Simulation summary

crystal  system  theory  remark  result
transfer of the cyclo-CCH<sub>2</sub>CH<sub>2</sub>CHCHCH<sub>2</sub>CH<sub>2</sub>CH ligand from the Ru adatom of Ru(cyclo-CCH<sub>2</sub>CH<sub>2</sub>CHCHCH<sub>2</sub>CH<sub>2</sub>CH)* to the Ru(0001) surface  -  harmonic transition-state theory on r²SCAN+rVV10//rev-vdW-DF2  the same calculation in rev-vdW-DF2 missed its lab check on barriers; only an estimate, as no saddle converged  log10 of the forward rate constant in s⁻¹ at 200 °C 2.8; log10 of the forward rate constant in s⁻¹ at 300 °C 4.6; log10 of the forward rate constant in s⁻¹ at 400 °C 5.8; lg(k<sub>rev</sub>/s⁻¹) at 300 °C, site-normalised, unit coverages 2.7
solid Ti(C17H29)(C7H7) (C17H29 has SMILES CC(C)c1c[c-](C(C)C)c(C(C)C)c1C(C)C, C7H7 has SMILES C1=CC=C[CH-]C=C1)  molecular crystal, SG P21/c, 4 f.u./primitive cell, hypothetical packing modeled on the Zr analog  rev-vdW-DF2  this method missed its lab check on differences between like compounds; this functional's sublimation energies depend on the pseudopotentials  ΔE<sub>sub</sub> (static, no vibrations) 135.6 kJ mol⁻¹; Δ<sub>sub</sub>H at 298 K (approximated by static Δ<sub>sub</sub>E − 2RT) 130.6 kJ mol⁻¹; crystal dissociation energy into unrelaxed monomers 140.4 kJ mol⁻¹; energy change on relaxing an isolated molecule from its crystal geometry -4.9 kJ mol⁻¹
silicon (100) (clean p(2×2) buckled-dimer starting surface, added chlorine coverage 10.2 nm⁻²)  one impact of a neutral 25 eV Ar atom, incident along the normal, aimed at a point 0.1 Å from the highest atom, which is Cl, on a line that passes 0.10 Å from Cl 1.0 Å above the top and 1.68 Å from Si at the top, slab at 0 K  r²SCAN+rVV10 on r²SCAN geometries  not checked against measurements; a longer run might end differently; one trajectory, not a mean  energy of the relaxed post-impact slab and all outgoing species at rest, relative to the initial slab plus the isolated projectile 3.69 eV
gas-phase reaction GeMe3(OEt) → GeMe3 + OEt  -  ωB97M(2)//PBE0-D3(BJ)  not checked against measurements  BDE at 298 K 398.6 kJ mol⁻¹